CaF2, (111) thin film, roughly 13 Å in thickness, outermost F sites occupied by H
functional: r2SCAN
conduction band minimum below the vacuum level: 1.17 eV

In3As2Sb(11-20) surface (P3m1), film thickness 8.8 Å
functional: HSE03
conduction band minimum below the vacuum level: 3.84 eV

AlCl3, ultrathin sheet, at an in-plane biaxial strain of +1%
functional: r2SCAN
conduction band minimum below the vacuum level: 2.02 eV

MoTe2, ultrathin sheet
functional: MS2
conduction band minimum below the vacuum level: 3.78 eV

Ga2SeS (R3m), sheet, 2 layers
functional: LDA
remark: doubtful
conduction band minimum below the vacuum level: 4.17 eV

PbBr2 (R-3m), sheet, 3 layers
functional: HSE06
conduction band minimum below the vacuum level: 4.08 eV

1T-SnSe2 (P-3m1), sheet, 5 layers
functional: PBE+D3(BJ)
conduction band minimum below the vacuum level: 5.31 eV
lab value: SnSe2 (P-3m1): electron affinity = 5.18 eV (n-type)

Ga2TeSe (P63mc), sheet, 2 layers
functional: HSE06@PBE
remark: doubtful
conduction band minimum below the vacuum level: 3.58 eV

TiO2(001) surface (Pnma), film thickness 13.5 Å
functional: WC
conduction band minimum below the vacuum level: 3.80 eV
lab value: TiO2 (rutile, P42/mnm): electron affinity = 3.9 eV (approximate)

InB3P2Sb2 (R3m), (11-20) surface, 3.7 Å film
functional: HSE03
conduction band minimum below the vacuum level: 3.84 eV

Ba3GaN3, (0001) thin film, film thickness ~8 Å, plane indexed on the ordered lattice, Al replacing the outermost Ga atoms
functional: PBE
conduction band minimum below the vacuum level: 2.24 eV

2H-CuGaO2 (P63/mmc), (11-20) surface, 6.0 Å film
functional: PBE
conduction band minimum below the vacuum level: 4.26 eV